First-principles data

According to VASP (PBEsol with hybrid band edges), Al-doped 4H-SiC (10^18.6 cm⁻³) grown at 1800 °C with an anion share of 0.8 has a log10 of the holes per cm³ of 16.31, an acceptor level of 0.354 eV and a supersaturation of -0.853 eV.